{"formula": "cubic PtSiSr", "sg": "P2₁3, no. 198", "case": "(001) slab, 9.7 Å film", "xc": "PBEsol", "surface energy [J/m^2]": 1.29}
{"formula": "orthorhombic GeNiPtSi", "sg": "Pmc2₁, no. 26", "case": "(010) slab, 6.0 Å film", "xc": "PBEsol", "remark": "doubtful: it includes the strain energy of another functional's geometry", "surface energy [J/m^2]": 2.09}
{"formula": "trigonal AlGa₂P₃", "sg": "P3m1, no. 156", "case": "(11-20) slab, 3.9 Å film", "xc": "PET-OMAD-S+D3(BJ) (machine-learned potential)", "surface energy [J/m^2]": 1.03}
{"formula": "orthorhombic TaW", "sg": "Cmmm, no. 65", "case": "(010) slab, 6.9 Å film", "xc": "r2SCAN", "surface energy [J/m^2]": 3.04}
{"formula": "chalcopyrite silver gallium diselenide", "case": "(110) slab, 8.6 Å film", "xc": "PET-MAD-S 1.6 (machine-learned potential)", "surface energy [J/m^2]": 0.35}
{"formula": "orthorhombic CdO₂Zn", "sg": "Pmn2₁, no. 31", "case": "(100) slab, 10.2 Å film", "xc": "PBEsol", "surface energy [J/m^2]": 0.82}
{"formula": "trigonal AsIn₃P₂", "sg": "P3m1, no. 156", "case": "(11-20) slab, 10.5 Å film", "xc": "r2SCAN", "surface energy [J/m^2]": 0.66}
{"formula": "Ta2GeTe", "sg": "Imm2", "case": "(010) surface, 3.6 Å film", "xc": "PBEsol", "surface energy [J/m^2]": 1.73}
{"formula": "WN", "sg": "P63mc", "case": "(10-10) surface, 5.1 Å film", "xc": "PBE", "surface energy [J/m^2]": 1.03}
{"formula": "hexagonal N₂TiW", "sg": "P-6m2, no. 187", "case": "(11-20) slab, 7.1 Å film", "xc": "PBEsol", "surface energy [J/m^2]": 3.17}
{"formula": "Rh2O3(II)-type aluminium oxide", "case": "(010) slab, 4.8 Å film", "xc": "optB88-vdW", "remark": "doubtful: it includes the strain energy of another functional's geometry", "surface energy [J/m^2]": 2.25, "lab value": "Al2O3 (phase not stated): mean surface energy = 0.905 J/m² (polycrystal)"}
{"formula": "Sn3Si2CGe4", "sg": "Imm2", "case": "(100) surface, 6.0 Å film", "xc": "r2SCAN", "remark": "doubtful: it includes the strain energy of another functional's geometry", "surface energy [J/m^2]": 0.91}
{"formula": "rhombohedral GeSb₂Se₄", "sg": "R-3m, no. 166", "case": "(11-20) slab, 7.6 Å film", "xc": "PBEsol", "surface energy [J/m^2]": 0.10}
{"formula": "In2PSb", "sg": "R3m", "case": "(11-20) surface, 8.7 Å film", "xc": "PBEsol", "surface energy [J/m^2]": 0.44}
{"formula": "bcc indium metal", "case": "(110) slab, 10.7 Å film", "xc": "MACE-MPA-0 (machine-learned potential)", "surface energy [J/m^2]": 0.32, "lab value": "In (I4/mmm): mean surface energy = 0.63 J/m² (generally measured just below the melting point)"}
{"formula": "tetragonal GeSi₂Sn", "sg": "P4/mmm, no. 123", "case": "(110) slab, 10.9 Å film", "xc": "PBEsol", "remark": "doubtful: it includes the strain energy of another functional's geometry", "surface energy [J/m^2]": 0.49}